DFT results

hybrid DFT (HSE06) gives an N dangling bond (backed by two Si) near the interface of Si3N4 on the polar faces of Al0.25Ga0.75N (3.4 Å into the amorphous Si3N4 from interface 2, the N face, (000-1), of Al0.25Ga0.75N against Si3N4, Fermi level at the VBM of Al0.25Ga0.75N, against H2 molecules) (remark: one site in one model; the defect moves or rebonds away from this site; not checked against measurements) a formation energy of the defect in charge state +1 relative to the same site passivated by hydrogen of 0.70 eV.

hybrid DFT (HSE06) predicts that a Si dangling bond (backed by three Si, a centre of the Pb family) near the interface of HfO2/SiO2 bilayer on Si(110) (0.9 Å into the Si from interface 1, the upper (110) face of Si against SiO2, Fermi level at the VBM of Si, against H2 molecules) (remark: one site in one model; not checked against measurements) has a formation energy of the defect in charge state +1 relative to the same site passivated by hydrogen of 0.41 eV, a formation energy of the defect in charge state 0 relative to the same site passivated by hydrogen of 0.73 eV and a formation energy of the defect in charge state -1 relative to the same site passivated by hydrogen of 1.99 eV.

hybrid DFT (HSE06) gives a Si dangling bond (O_3≡Si•) near the nitrided SiO2/Si(110) interface (d = 6.1 Å into a-SiO2 from interface 1, EF − EV(Si) = 0, H2-molecule chemical potential) (remark: one site in one model; not checked against measurements) a formation energy of the defect in charge state +1 relative to the same site passivated by hydrogen of 1.58 eV and a formation energy of the defect in charge state 0 relative to the same site passivated by hydrogen of 1.94 eV.

hybrid DFT (HSE06) predicts that a C dangling bond (backed by three Si) near the interface of nitrided SiO2 on 4H-SiC(11-20) (0.8 Å into the 4H-SiC from interface 1, Fermi level at the VBM of 4H-SiC, against H2 molecules) (remark: one site in one model; not checked against measurements) has a formation energy of the defect in charge state +1 relative to the same site passivated by hydrogen of 2.63 eV, a formation energy of the defect in charge state 0 relative to the same site passivated by hydrogen of 2.23 eV and a formation energy of the defect in charge state -1 relative to the same site passivated by hydrogen of 3.85 eV.

HISS gives a Si dangling bond (backed by three N) near the interface of SiO2 on Si3N4 (model 2) (5.4 Å into the amorphous Si3N4 from interface 1, Fermi level at the VBM of amorphous Si3N4, against H2 molecules) (remark: one site in one model; not checked against measurements) a formation energy of the defect in charge state +1 relative to the same site passivated by hydrogen of -0.76 eV and a formation energy of the defect in charge state 0 relative to the same site passivated by hydrogen of 1.50 eV.

HISS gives an O dangling bond (backed by one Si) near the interface of SiO2 on Si0.75Ge0.25(001) strained to Si (5.4 Å into the amorphous SiO2 from interface 1, Fermi level at the VBM of Si0.75Ge0.25, against H2 molecules) (remark: one site in one model; not checked against measurements) a formation energy of the defect in charge state -1 relative to the same site passivated by hydrogen of 3.05 eV.

HSE06+D3(BJ) gives a near-interface O dangling bond back-bonded to three Hf for amorphous HfO2 on monolayer MoS2 (1.5 Å into the amorphous HfO2 from interface 2, Fermi level at the VBM of monolayer MoS2, against H2 molecules) (remark: one site in one model; not checked against measurements) a formation energy of the defect in charge state 0 relative to the same site passivated by hydrogen of 2.73 eV and a formation energy of the defect in charge state -1 relative to the same site passivated by hydrogen of 3.10 eV.

hybrid DFT (HSE06) predicts that a near-interface Ge dangling bond with two Si and one Ge back-bonds at SiO2 on strain-relaxed Si0.5Ge0.5(001) (1.4 Å into the Si0.5Ge0.5 from interface 1, Fermi level at the VBM of Si0.5Ge0.5, against H2 molecules) (remark: one site in one model; not checked against measurements) has a formation energy of the defect in charge state +1 relative to the same site passivated by hydrogen of 0.75 eV, a formation energy of the defect in charge state 0 relative to the same site passivated by hydrogen of 0.78 eV and a formation energy of the defect in charge state -1 relative to the same site passivated by hydrogen of 1.39 eV.

DFT (r2SCAN) predicts that an N dangling bond (backed by two Si) near the interface of Si3N4 on the polar faces of GaN (3.3 Å into the amorphous Si3N4 from interface 1, the Ga face, (0001), of GaN against Si3N4, Fermi level at the VBM of GaN, against H2 molecules) (remark: one site in one model; the defect moves or rebonds away from this site; not checked against measurements) has a formation energy of the defect in charge state -1 relative to the same site passivated by hydrogen of 3.45 eV.

hybrid DFT (HSE06) gives a dangling bond on Ge bonded to three Ge atoms near the interface of nitrogen-incorporated GeO2 on Ge(001) (0.9 Å into the Ge from interface 1, Fermi level at the VBM of Ge, against H2 molecules) (remark: one site in one model; not checked against measurements) a formation energy of the defect in charge state +1 relative to the same site passivated by hydrogen of 1.20 eV, a formation energy of the defect in charge state 0 relative to the same site passivated by hydrogen of 0.76 eV and a formation energy of the defect in charge state -1 relative to the same site passivated by hydrogen of 0.77 eV.